{"formula": "anatase TiO2", "sg": "I41/amd", "case": "started as C2/c", "xc": "PBEsol+U", "remark": "doubtful: it includes the strain energy of another functional's geometry", "energy relative to anatase [meV atom⁻¹]": -0.460}
{"formula": "α-cristobalite SiO2", "sg": "P41212", "xc": "RPBE", "remark": "doubtful: it includes the strain energy of another functional's geometry", "energy relative to anatase [meV atom⁻¹]": -320.5}